Task: estimate the HSE06-D3(BJ)//r2SCAN+rVV10 with a ωB97M-V cluster correction result for the reaction Si3H8(g) → SiH(SiH3)2* + H* (dissociative adsorption) at the two atoms of one dimer (bare Si and bare Si) on otherwise chlorine-terminated Si(001)-2×1 surface (2.36 nm² cell) (remark: not checked against measurements).
Answer: energy change on reactant adsorption (adsorbed minus separated) -0.91 eV and E(product) − E(separated reactants) -2.66 eV

Task: estimate the ωB97M-V//r2SCAN+rVV10 result for the etch step (*O)3SiF + FNO(g) → (*O)2SiF2 + *ONO (FNO breaking the Si-O back bond) on α-cristobalite SiO2(101) with 4.9 single silanols per nm² (1.63 nm² cell) (remark: not checked against measurements).
Answer: energy of adsorption before the reaction step (negative if bound) -0.46 eV and energy of the product relative to the separated reactants 0.26 eV